Crystal; Symmetry; Method; Result
Ba10Bi4O3; I4/mmm; r2SCAN+rVV10; resistivity × MFP, worst axis 194 ×10⁻¹⁶ Ω m²
CrPa8S17; #12; r²SCAN; "resistivity × MFP, worst axis 271 ×10⁻¹⁶ Ω m²; spin polarization P of the electric current 100 %"
AgGa3Pt12; #123; r²SCAN; resistivity × MFP, worst axis 15.0 ×10⁻¹⁶ Ω m²
Ca2IrP4Rh3; #115; r²SCAN; resistivity × MFP, worst axis 95.7 ×10⁻¹⁶ Ω m²
OSeV; #156; r2SCAN+rVV10; "resistivity × MFP, worst axis 51.2 ×10⁻¹⁶ Ω m²; spin polarization P of the electric current -10 %"
Ir4NbRh; #65; r²SCAN; resistivity × MFP, worst axis 14.8 ×10⁻¹⁶ Ω m²
AgAu2Ba6; #58; r²SCAN; resistivity × MFP, worst axis 68.7 ×10⁻¹⁶ Ω m²
GeLuPd; #44; r²SCAN; resistivity × MFP, worst axis 47.4 ×10⁻¹⁶ Ω m²